compound & space group & case & functional & mean in-plane stress, positive in tension [GPa] \\
\hline
hafnium titanate (HfTiO4) & Pmmm & (001) in-plane biaxial strain of +2%, no out-of-plane cell relaxation & r²SCAN & 11.63 \\